DFT results

- 3C-SiC:As (F-43m, 0.926% of C sites, [As] = 4.5×10²⁰ cm⁻³), neutral dopants in a periodic supercell, undoped r2SCAN lattice parameters, without SOC: LAK on r2SCAN geometries (remark: the same calculation in HSE06 missed its lab check) Fermi energy measured from the top of the valence band 2.330 eV, electron effective mass from the plasma frequency 0.335 mₑ, ħω_p 1.36 eV
- MFM capacitor of tetragonal (P4mm) BaTiO$_{3}$ (001) with its TiN(001) top and bottom electrodes shorted, 17 cation planes thick, ending in BaO, rock-salt TiN strained to fit the film, abrupt single-domain model, planes counted from the interface that the polarization points away from: r2SCAN+rVV10 (remark: not checked against measurements; the electrode is strained by up to 6.1%) out-of-plane polar cation–anion displacement in cation layer 13 0.11 Å, out-of-plane polar cation–anion displacement in cation layer 14 0.13 Å, out-of-plane polar cation–anion displacement in cation layer 15 0.09 Å, out-of-plane polar cation–anion displacement in cation layer 16 0.11 Å, out-of-plane polar cation–anion displacement in cation layer 17 0.04 Å
- gaseous Ni(NMe2)2⁻, doublet, anion of: bis(dimethylamido)nickel: ωB97X-D3(BJ) zero-point vibrational energy 4.354 eV
- Ru_Cu at the (101)[010] symmetric tilt grain boundary in θ-CuAl$_{2}$, most stable site, solute coverage of 1 atom per 0.92 nm²: r2SCAN (remark: a lower structure of the clean boundary exists) shortest Ru-Al distance from the solute 2.41 Å, shortest Ru-Cu distance from the solute 2.50 Å, atoms-in-molecules (AIM) charge of the Ru solute atom -4.29 e, V$_{Voronoi}$ of the Ru solute 12.2 Å^3
- hydroxyl-terminated cubic bixbyite Y$_{2}$O$_{3}$(111) carrying 3.1 bridging OH groups per nm², after 0.5 OH groups per nm² were each replaced by one Cl, 1.94 nm² supercell: rev-vdW-DF2//r2SCAN+rVV10 change in vacuum level on surface modification, aligned to the potential in the slab interior 0.33 eV
- gaseous Ta(OMe)4, name: tetramethoxotantalum: ωB97M-V//ωB97X-D3(BJ) (remark: not checked against measurements) ionisation energy (vertical) 6.56 eV, adiabatic ionisation potential (AIP) 4.50 eV, vertical first electron affinity 0.26 eV, EA_adiab 0.74 eV, vertical detachment energy of the anion 1.16 eV
- one Cl atom replacing one O atom in amorphous In-Ga-Zn oxide (In:Ga:Zn atomic ratio 5:1:6), parent site O, CN = 3: Ga 1.84 Å, In 2.06 Å, In 2.16 Å, Fermi level: CBM, references: ½Cl$_{2}$, ½O$_{2}$: HISS (remark: a learned potential made the glass; not checked against measurements; one site in one model) defect formation energy E^f[X^q] for q = +1 2.35 eV
- unsupported ultrathin film of alpha-phase Ga$_{2}$O$_{3}$ (corundum, R$\bar{3}$c) consisting of 6 cation layers parallel to (01$\bar{1}$2), 5.0 x 5.0 x 13.4 Å reference cell for hkl, uncovered surfaces: one-shot HSE06 on r2SCAN+rVV10 orbitals and geometries (remark: not checked against measurements; the k-mesh can miss a band edge) energy from the valence band maximum to the vacuum level (average of both surfaces) 7.75 eV, E$_{vac}$ − E$_{CBM}$ averaged over both faces 3.80 eV, calculated electronic band gap (counting any surface states) 3.95 eV
- fluorine-passivated α-Al$_{2}$O$_{3}$(0001) with 10.2 fluorine atoms per nm², ligand transfer F* + AlCl(CH3)2 → Cl* + AlF(CH3)2, which hands Cl to a top Al atom (originally bonded to 2 O and 2 F), 1.37 nm² supercell: r2SCAN+rVV10 (remark: the starting site has a lower form) chlorine-aluminum distance in the transition-state geometry, for the bond that forms 2.14 Å, aluminum-fluorine distance in the transition-state geometry, for the bond that forms 1.77 Å, aluminum-chlorine distance in the transition-state geometry, for the bond that breaks 3.01 Å, fluorine-aluminum distance in the transition-state geometry, for the bond that breaks 1.82 Å, lower bound on the imaginary-mode wavenumber of the transition state 84 cm⁻¹
- bare ruthenium(0001), reaction Ru(chd)(CO)3 → Ru(chd)(CO)2* + CO* (Ru(chd)(CO)3 = tricarbonyl(1,3-cyclohexadiene)ruthenium) at a full inhibitor layer of butylphosphonic acid (bound by BuPO3H2 → PC4H10O3* + ½ H2; 5.7 per nm²), surface cell area 1.57 nm²: r2SCAN+rVV10 (remark: not checked against measurements; a surface atom is drawn up, over an unknown barrier; other bonds change too; the reference layer relaxed to a lower form; the top may be a constrained point on the way into the layer) energy of the transition state with respect to the separated reactants 5.97 eV, E$_{TS}$(inhibited) − E$_{TS}$(uninhibited), each at its best site 10.03 eV
- hexagonal TaSi$_{2}$ (space group P6$_{2}$22), vacancy-mediated migration of silver, Ta-substitutional, in a pair with V_Ta, rich limits at Δμ$_{i}$ = 0 or zero vacancy formation energy, whichever is reached first, without other compounds: optB86b-vdW on r2SCAN geometries (remark: the same calculation in r2SCAN missed its lab check; an upper bound; a lower path may be missing; diffusion in real samples may be far faster) Q with thermal equilibrium vacancies (Ta-rich limit) 8.26 eV, Q with thermal equilibrium vacancies (Si-rich limit) 6.90 eV
- non-crystalline In–Ga–Zn oxide with [In]:[Ga]:[Zn] = 4:2:3, O atom (neighbours Ga at 1.81 Å (which has 4 O), Ga at 1.85 Å (4 O), Zn at 2.13 Å (4 O), In at 2.35 Å (6 O); 3.1 Å from the defect) at an O vacancy (charge +2; the missing O was bonded to 1 In, 1 Ga and 2 Zn; nearest metals Zn at 2.3 Å, Zn at 2.3 Å, Ga at 2.9 Å, Ga at 3.2 Å and In at 3.7 Å): LAK on r2SCAN geometries (remark: such values missed their lab check; a learned potential made the glass; includes a lasting rearrangement of the glass) nuclear quadrupole coupling constant C_Q of ¹⁷O -3.12 MHz, electric field gradient asymmetry parameter 0.20
- the gas-phase ion-pair formation e⁻ + SnMe2 → SnMe⁺ + CH3⁻ + e⁻: r2SCAN-D4//ωB97X-D3(BJ) (remark: not checked against measurements) thermochemical threshold E$_{th}$(0 K) 9.16 eV
- Si-terminated fluorite CoSi2(111) / 3 atomic planes of Ta-terminated rock-salt TaN(111) / Si-terminated fluorite CoSi2(111) junction, layers named in order from the bottom, domain matching 9:13:9 in surface cells, strain within 0.4%, close-packed rows offset in azimuth by 14° then 14° relative to the preceding layer, two leads crystallographically aligned: PBEsol + Landauer transport (remark: the same calculation in r2SCAN missed its lab check on sharp joins of pure metals; an idealized interface) areal resistance 2.55 fΩ m², average electron reflection coefficient 68.2 %, Landauer conductance per unit cross-sectional area 0.2670 ×10¹⁵ S/m²
- single Cu-for-Ni substitution 0.7 Å under the terminating Si plane of NiSi$_{2}$(111): r2SCAN+rVV10 on rescaled rev-vdW-DF2 geometries (remark: the same calculation in rev-vdW-DF2 missed its lab check on pure metals) incorporation energy of Cu in place of Ni with respect to crystalline Cu and ferromagnetic crystalline Ni 1.63 eV, segregation energy E$_{seg}$ with respect to the same type of site at a depth of 3.8 Å (negative if this site is favoured) -0.43 eV
- two-atom system of uncharged Na and Br in free space, state: lowest found, ratio: interaction energy / unscreened nuclear repulsion energy: scalar-relativistic r2SCAN (remark: not checked against measurements) screening function at r = 0.5 Å 0.0716, screening function at r = 0.6 Å 0.0504, screening function at r = 0.7 Å 0.0345, screening function at r = 0.8 Å 0.0235, screening function at r = 0.9 Å 0.0164, screening function at r = 1 Å 0.0118
- solid Ga(hfac)3, molecular crystal, P21/c symmetry, primitive-cell Z = 4, hypothetical structure with the Cr analogue as template: PBE0-D4//rev-vdW-DF2 (remark: the same calculation in rev-vdW-DF2 missed its lab check on differences between like compounds) static sublimation energy without vibrational contributions 108.1 kJ mol⁻¹, ΔH$_{sub}$(298 K) 102.6 kJ mol⁻¹, D4 dispersion contribution to the static sublimation energy 127.1 kJ mol⁻¹
- Sc+P co-substituted Hf$_{0.5}$Zr$_{0.5}$O$_{2}$ with the tetragonal P42/nmc structure (cation-site fractions: 3.12% Sc, 3.12% P), stress-free, Hf$_{15}$Zr$_{15}$ScPO$_{64}$ SQS supercell, one configuration: r2SCAN+rVV10 (remark: not checked against measurements) min(a$_{pc}$, b$_{pc}$, c$_{pc}$) 5.061 Å, intermediate pseudocubic lattice constant 5.062 Å, longest cell edge in the pseudocubic setting 5.178 Å
- reaction of adsorbed SiN(CH$_{3}$)$_{2}$ with adsorbed H to give adsorbed HN(CH$_{3}$)$_{2}$ and adsorbed Si on the Si-terminated (112) surface of tetragonal MoSi$_{2}$: optB88-vdW//rev-vdW-DF2 (remark: not checked against measurements) reaction energy E$_{rxn}$, non-interacting separate adsorbates 0.01 eV
- diamond cubic Si (space group Fd$\bar{3}$m), ($\mathrm{S_{Si}}$–$\mathrm{B_{Si}}$) defect complex, charge 0, spin 1/2, about C3v symmetry, nucleus: Si with 4 Si at 2.35 to 2.36 Å, 3.41 Å from the atom with the most spin, mean of 3 alike: r2SCAN on HSE06 geometries (remark: probably depends on the cell's size) net spin within the atom's Voronoi cell 0.020 electrons
- polar orthorhombic (Pca21) Hf0.5Zr0.5O2 with Y on 6.25% of the cation sites and compensating vacancies on 1.56% of the O sites, (001) film at -1% biaxial strain, one quasi-random Hf15Zr15Y2O63 cell, lowest unconstrained path found for polarization reversal in 32 formula units: r2SCAN+rVV10 volume per cation at the transition state 33.52 Å^3, calculated electronic band gap (at the transition state) 4.07 eV
- one Cl atom replacing one O atom in a-InGaZnO$_{4}$ cooled at a rate of 3 K ps⁻¹, oxygen site, original nearest neighbors: Ga 1.87 Å, Zn 2.06 Å, In 2.12 Å: HSE06 (relaxed in HSE06) (remark: a learned potential made the glass; not checked against measurements; one site in one model) (+/-) defect level below the bottom of the conduction band -0.73 eV
- Ti-doped tetragonal HfO$_{2}$ (P42/nmc) with 6.25% of the cation sites substituted, coherent with the (111) plane of the polar phase at -1% biaxial strain, in its own most stable orientation, one SQS supercell (Hf$_{30}$Ti$_{2}$O$_{64}$): r2SCAN (remark: not checked against measurements; the tetragonal cell is distorted, and is tetragonal only on average) min(a$_{pc}$, b$_{pc}$, c$_{pc}$) 5.061 Å, intermediate pseudocubic lattice constant 5.065 Å, longest cell edge in the pseudocubic setting 5.218 Å
- an O vacancy in amorphous Ga-Zn oxide (Ga:Zn = 1:2), mean over sites: HISS + transition-state theory with r2SCAN prefactors (remark: a learned potential made the glass; not checked against measurements) log10 k$_{hop}$(100 °C) in s⁻¹, minimum-E$_{m}$ vacancy jump, vacancy charge +2 2.2, log10 k$_{hop}$(250 °C) in s⁻¹, minimum-E$_{m}$ vacancy jump, vacancy charge +2 5.4, log10 k$_{hop}$(400 °C) in s⁻¹, minimum-E$_{m}$ vacancy jump, vacancy charge +2 7.1
- fluorinated monoclinic ZrO2(-111), with 18.0 F per nm², ligand transfer F* + HBr → Br* + HF, which hands Br to a top Zr atom (originally bonded to 5 F and 3 O), 1.33 nm² cell: rev-vdW-DF2//r2SCAN+rVV10 (remark: r2SCAN+rVV10 missed its lab check on barriers; a higher saddle may lie on the way; no saddle was found; the ligand ends on another atom; the starting site has a lower form; the surface is metastable, as it has a lower form) overall activation barrier including product desorption (maximum energy increase from any state to a subsequent one) 0.64 eV
- otherwise H-covered Si(001)-2×1, with one Ge atom just under the site, reaction Cl* + H* → HCl(g) (recombinative desorption) at neighbouring atoms of two dimers in one row (Si-Cl and Si-H), 2.36 nm² cell: HSE06-D3(BJ)//r2SCAN+rVV10 (remark: r2SCAN+rVV10 missed its lab check on barriers; the products lie above the transition state) activation barrier 2.97 eV, effective energy barrier including the desorption step (largest climb from any state to any later state) 3.17 eV
- gas-phase dissociation AlH(vinyl) → AlH + C2H3: ωB97M-V//ωB97X-D3(BJ) (remark: not checked against measurements) ΔE$_{diss}$(0 K) 2.20 eV
- Ta-doped Σ5 (310)[001] symmetric tilt grain boundary in fcc Rh, number of solute atoms per unit GB area = 1.09 nm⁻²: r2SCAN (remark: this method missed its lab check) strongest-binding-site segregation energy, relative to the most stable site in bulk Rh (negative if bound) -0.23 eV
- AlN, layered hexagonal, buckling suppressed by constraint, Sc dopant on 16.7% of cation sites, epitaxially strained to the (0001) plane of the wurtzite phase at +1% biaxial strain, single Al$_{40}$Sc$_{8}$N$_{48}$ SQS: HSE06 on r2SCAN+rVV10 geometries (remark: not checked against measurements) E$_{VBM}$ − E$_{VBM}$(wurtzite film), aligned at the anions 1.38 eV, conduction-band edge referenced to that of the wurtzite film, with anion-site alignment -0.37 eV
- cubic TiN (space group Fm$\bar{3}$m), Si randomly substituted for Ti, 6% of Ti sites, equivalent to 2.9 per 100 total lattice sites: r2SCAN on PBEsol geometries rough proportion of the projected density of states (PDOS) at the Fermi energy due to titanium 88 %, rough proportion of the projected density of states (PDOS) at the Fermi energy due to nitrogen 11 %, rough proportion of the projected density of states (PDOS) at the Fermi energy due to silicon 1 %
- metal-insulator-metal stack (amorphous HfO$_{2}$, TiN(001) electrodes), O atom (bonded to 3 Hf at 2.07 to 2.18 Å; 4.1 Å into the amorphous HfO2 from the electrode's outer plane) in a stack: r2SCAN (remark: one small model of the interface; the stack has a lower, rebuilt form) oxygen net charge from Bader partitioning of the ground-state density -1.33 e, increase in electron population on the core-hole atom from states within about 1 eV of the Fermi energy 0.00
- the gas-phase dissociative ionization e⁻ + AsCl2(NEtMe) → AsCl(NEtMe) + Cl⁺ + 2 e⁻: r2SCAN-D4//ωB97X-D3(BJ) (remark: not checked against measurements) thermochemical threshold E$_{th}$(0 K) 16.36 eV